HSE run on NaAlTe3 (sodium aluminum telluride) (P21/c) finished: calculated min. direct gap = 1.53 eV, calculated electronic band gap Eg with SOC included = 1.47 eV
DD-r2SCANH run on Ca6TiO8 (Fm-3m) finished: calculated band-gap energy = 6.55 eV
r2SCAN+rVV10 run on F5MgSb (P21/c) finished: formation energy from the elements = -3.06 eV/atom
r²SCAN run on Pt2Ge3 (platinum germanide) (Pnma), hydrogen interstitial (H_i) finished: binding energy of a single interstitial H atom = -0.52 eV, V(host + one H atom) − V(host) = 2.5 Å³, M_tot(host cell + one H atom) − M_tot(host cell) = 0.00 μB